LiAgTaNbO6 (R3)
functional: DFT (r2SCAN)
formation energy: -2.49 eV per atom

Sc$_2$TiB$_6$ (P6/mmm, No. 191)
functional: DFT (r2SCAN)
formation energy: -0.97 eV per atom